Calculated properties

Calculations on the precursor complex in the gas-phase ligand metathesis of SiH<sub>3</sub>N(CH<sub>3</sub>)<sub>2</sub> with BCl<sub>3</sub> giving SiH<sub>2</sub>ClN(CH<sub>3</sub>)<sub>2</sub> and BHCl<sub>2</sub> (singlet) with ωB97X-D3(BJ) yield an entropy at 298 K and 1 bar relative to the separated reactants of -192.3 J/(mol K), a N-B distance (additional bond between the two reactants) of 1.62 Å, a N-B Mayer bond order (additional bond between the two reactants) of 0.81 and a total Hirshfeld charge on the first reactant's atoms of 0.34 e.

Calculations on Si (elemental silicon) (Fd-3m, #227) (in tension along [100], other stresses relaxed) with RPBE yield a true tensile stress (at 1% tensile strain) of 1.22 GPa, a true tensile stress (at 2.5% tensile strain) of 3.12 GPa, a true tensile stress (at 5% tensile strain) of 6.35 GPa, a true tensile stress (at 7.5% tensile strain) of 9.61 GPa, a true tensile stress (at 10% tensile strain) of 12.8 GPa and a true tensile stress (at 12.5% tensile strain) of 15.9 GPa.

With CCSD(T)//PBE0-D3(BJ), we obtain for the gas-phase reaction CH3CH2CHCH2 → CH3CHCHCH2 + H (remark: not checked against measurements) a reaction enthalpy at 298 K of 352.5 kJ/mol.

Calculations on a Mg interstitial (Mg<sub>i</sub>) in zinc blende gallium monoarsenide (charge +2, no free-carrier scattering) with HSE06 (partly with r2SCAN force constants) + T-matrix and Boltzmann transport (remark: the same calculation in r2SCAN missed its lab check on dopants that give free carriers; the defect's scattering is probably a little low) yield a threshold defect concentration (lowering the lattice thermal conductivity at 300 K by 10%) of 1.9e+19 cm⁻³ and a threshold defect concentration (lowering the lattice thermal conductivity at 300 K by 50%) of 3.5e+20 cm⁻³.

Calculations on a T-phase (P4mm) PbTiO<sub>3</sub> (001) layer between two grounded Pt (001) contacts (25 cation planes thick, ending in PbO, fcc Pt strained to fit the film, abrupt single-domain model) with r2SCAN+rVV10 (remark: this method missed its lab check; includes any change in the interface's bonding) yield a change in the electron barrier on polarization switching (pointing away from the electrode minus toward it) of 0.35 eV, a change in the electron barrier on polarization switching (pointing away from the electrode minus toward it, scaled to a thick film) of 0.36 eV and an effective screening length of 0.017 Å.

Calculations on the gas-phase dissociative ionization e⁻ + NbFCl2 → NbCl2⁺ + F + 2 e⁻ with B2GP-PLYP-D3(BJ)//ωB97X-D3(BJ) (remark: not checked against measurements) yield a thermochemical threshold energy at 0 K of 13.84 eV.

With transition-state theory on rev-vdW-DF2//r2SCAN+rVV10 (no better than guessing on published processes), we obtain for the initial uptake of trichloro(cyclopentadienyl)hafnium after the inhibitor (dimethylamino)trimethylsilane (100 Pa; a full layer wherever it stays) on bare Ru(0001) versus amorphous HfO2 with 6.7 OH per nm² (precursor at 10 Pa) (remark: this method missed its lab check on sticking probabilities; first steps on ideal surfaces, not a film's selectivity; one patch of a glass that a learned potential made; this approach missed its lab check on selectivity; uptake on HfO2 is rough; uptake on Ru(0001) is rough) a log10 of the uptake rate on Ru(0001) over that on HfO2 (150 °C) of 0.3.

With r2SCAN with HSE06 band edges, we obtain for a Cu interstitial (Cu<sub>i</sub>) in trigonal yttrium oxide fluoride (with the pure elements as reservoirs) (remark: a lower state may be missing; not checked against measurements) a formation energy with Fermi level in mid gap of 3.11 eV and a most stable charge with Fermi level in mid gap of 1 e.

With r²SCAN, we obtain for P42/mnm SnO<sub>2</sub> with [F_O] = 1.7×10²¹ cm⁻³ (3.12% of O sites) (periodic array of neutral dopants, at the undoped r2SCAN lattice) (remark: the same calculation in HSE06 missed its lab check) a change from spin-orbit coupling in the optical effective mass (undoped host with as many electrons in rigid bands) of 0.0 %.

With B2GP-PLYP-D3(BJ)//ωB97X-D3(BJ), we obtain for gaseous TeS2 (name: tellurium disulfide) (remark: not checked against measurements) an adiabatic ionization energy (the cation is rearranged) of 8.45 eV, a vertical electron affinity of 2.37 eV and an anion vertical detachment energy of 2.87 eV.

With r²SCAN, we obtain for an In atom (bonded to 6 O; 3.77 Å from the defect) at an O vacancy holding one H (charge +1; as H on metal; the missing O was bonded to 1 In and 3 Ga; nearest metals Ga at 1.6 Å, Ga at 2.3 Å, In at 2.4 Å, Ga at 2.5 Å and Ga at 3.1 Å) in amorphous In-Ga-Zn-O (In:Ga:Zn = 1:3:2) (remark: not checked against measurements; a learned potential made the glass; without the cell's charged background, about 0.2 eV higher per unit of positive charge; with the core hole its sign may differ) an initial-state In 1s binding-energy shift (relative to its element's mean in the defect-free film) of 0.38 eV and an initial-state In 1s binding-energy shift (relative to the same atom without the defect) of 0.20 eV.

With LC-ωPBE-D3(BJ)/SMD//B3LYP-D4, we obtain for the aqueous cleavage of the Si-C bond of SiF3-CH3 (a cluster model of a low-k organosilicate) by F⁻ (1 further explicit water, etchant at 1 mol/L, associative path) (remark: this method missed its lab check; with so few waters the separated reactants lie too high, so the etchant seems too reactive) a Gibbs energy barrier at 25 °C (largest rise from the reactants or any minimum reached first) of 129.5 kJ/mol and a log10 of the Eyring rate per bond in s⁻¹ (25 °C, 1 mol/L of etchant) of -9.9.

With transition-state theory on optB88-vdW//r2SCAN+rVV10, we obtain for RuO4 adsorbed on a full inhibitor layer of butyltrihydroxysilane (bound by Si(nBu)(OH)3 → SiC4H11O3* + H*; 2.8 per nm²) on amorphous SiO<sub>2</sub> with a methylated surface, used as a model of SiOCH, having 2.8 Si-CH<sub>3</sub> and 1.4 OH per square nanometer (1.45 nm² cell, gas at 10 Pa) (remark: not checked against measurements; one patch of a glass that a learned potential made; the slab may have a lower form; with estimated vibrations) a log10 of the equilibrium fractional coverage by the intact molecule, ignoring reactions (250 °C) of -6.5.

Calculations on the gas-phase dissociation W(NtBu)2(NMe2)2⁻ → W(NtBu)2(NMe2)⁻ + NMe2 with ωB97M-V//ωB97X-D3(BJ) (remark: not checked against measurements) yield a dissociation energy at 0 K of 2.51 eV.

Calculations on the splitting of adsorbed O<sub>2</sub> into 2 adsorbed oxygen atoms on the rhodium (111) surface carrying 1.9 cyclopentadienyl groups per square nanometer (1.57 nm² cell) with rev-vdW-DF2 (remark: this method missed its lab check on clean surfaces' barriers) yield an activation barrier from the adsorbed reactant of 0.06 eV and a reverse activation barrier from the separately adsorbed products of 2.61 eV.

Calculations on the (010) surface of TiSi (titanium monosilicide) (Pnma, #62) (axes: 6.5 × 3.6 × 5.0 Å) with rev-vdW-DF2 (remark: not checked against measurements) yield a work function of 4.19 eV.